Within SOGGA, Al replacing Nb in B1 NbC (1 in 27) is found to have a density of states within about 0.4 eV of the Fermi level of 0.355 states/eV per atom.
ordered Cd₀.₂₅Hg₀.₇₅S₀.₅Te₀.₅ (Amm2) was studied in r2SCAN, where its lattice constant a equals 4.430 Å, its lattice constant b equals 8.852 Å and its lattice constant c equals 12.43 Å.
Within r2SCAN, LaIrAuAl₅ (Imm2) is found to have a density of states within about 0.2 eV of the Fermi level of 0.296 states/eV per atom.
A neutral Ag-on-Au antisite defect in AuAgS₄ (P2/c) (24-atom cell, from the pure elements) was studied in HSE06 (remark: doubtful: it includes the strain energy of another functional's geometry), where its defect formation energy equals 0.6 eV.
Within r2SCAN+rVV10, TeO2 (C2/c) is found to have a lattice constant a of 7.238 Å, a lattice constant b of 4.927 Å and a lattice constant c of 5.255 Å.
Within r2SCAN, Nb₅Ni₄P₄ (P1̄) is found to have a lattice constant a of 3.511 Å, a lattice constant b of 7.237 Å and a lattice constant c of 7.237 Å.
Within LDA, neutral H at an interstitial site in Ga₆NAs₄Sb (Cm) (36-atom cell) is found to have a density of states within about 0.4 eV of the Fermi level of 0.095 states/eV per atom.
Within r2SCAN+SOC, Al at a substitutional site in hexagonal close-packed Ti (1 in 36) (remark: doubtful: it includes the strain energy of another functional's geometry) is found to have a substitution energy of -1.0 eV.